First-principles data

* La2RhPtP2 (space group P3m1, No. 156), neutral La vacancy defect (Vac_La), 54-atom cell: r²SCAN+SOC density of states N(E) averaged over approximately EF ± 0.4 eV 0.484 states/eV per atom
* Ga3AlN2Sb2 (space group P1, No. 1), neutral Sb vacancy defect (Vac_Sb) (next to 2 Al, 2 Ga and 4 Sb), 32-atom cell: BLYP density of states N(E) averaged over approximately EF ± 0.4 eV 0.198 states/eV per atom